Task: estimate the r²SCAN+rVV10 result for AlCl3 adsorbed on Si(100)-(2×1), with one Br on each dimer atom (coverage 0.85 per nm², intact) (remark: not checked against measurements; counts from the monomer, though the vapour can be largely dimers).
Answer: binding energy to the surface (negative if bound) -0.53 eV

Q: What does HSE06-D3//r²SCAN+rVV10 give for ClF3(ads) on a-SiO2, OH site density 4.1 /nm² (intact molecule, surface coverage 0.69 nm^-2) (remark: the same calculation in r2SCAN+rVV10 missed its lab check; one small patch, and a learned potential made the glass; the surface is metastable, as it has a lower form)?
A: The binding energy to the surface (negative if bound) is -0.58 eV.

Task: estimate the r²SCAN+rVV10 result for H2S adsorbed on hydroxylated monoclinic HfO2(001), with 7.6 bridging OH per nm² (coverage 0.95 per nm², intact) (remark: not checked against measurements).
Answer: binding energy to the surface (negative if bound) -0.67 eV

Q: What does ωB97M-V//r²SCAN+rVV10 give for (3-aminopropyl)triethoxysilane adsorbed on hydroxylated α-Al2O3(0001), with 15.3 bridging OH per nm² (intact molecule, surface coverage 0.73 nm^-2) (remark: not checked against measurements)?
A: The binding energy to the surface (negative if bound) is -1.48 eV.